Computed values

formula	space group	case	method	remark	A(¹¹⁵In) principal value (smallest in magnitude) [MHz]	intermediate-magnitude principal value of the ¹¹⁵In hyperfine tensor [MHz]	largest-magnitude principal component of the indium-115 hyperfine interaction [MHz]
c-indium oxide	-	Mg(In)–V(In) center, charge 0, spin 1, on the In site with 6 O at a mean 2.18 Å and the In site with 6 O at a mean 2.19 Å, about C1 symmetry, nucleus: In with 5 O at 2.09 to 2.16 Å, 2.97 Å from the atom with the most spin	HSE	the isotropic part lacks core polarization	-7.59	-9.61	-9.91
IGZO (InGaZnO4)	P2/m, no. 10	Hg(Ga) center, Ga and Zn ordered in rows, charge 0, spin 1/2, about Cs symmetry, nucleus: In with 6 O at 2.15 to 2.22 Å, 5.67 Å from the atom with the most spin, mean of 2 alike	HSE	the isotropic part lacks core polarization	-26.5	-28.0	-28.2